TASK gives an O vacancy with added NH near the interface of orthorhombic Hf₀.₅Zr₀.₅O₂(100) on amorphous Al₂O₃ (depth in a-Al₂O₃ = 0.0 Å, relative to interface 1) (remark: one site in one model; shallow levels aren't counted; the passivant doesn't stay bonded at the defect; a more oxidized form may be more stable) a lowest-formation-energy charge state at the VBM of orthorhombic Hf₀.₅Zr₀.₅O₂ of 4 e and an equilibrium defect charge state for E_F at the orthorhombic Hf₀.₅Zr₀.₅O₂ CBM of 0.00 e.